With r²SCAN, we obtain for MgZnTi2O6 [R3] a formation energy referenced to the R-3 phases of ZnTiO3 and MgTiO3 of -2.139 meV/atom.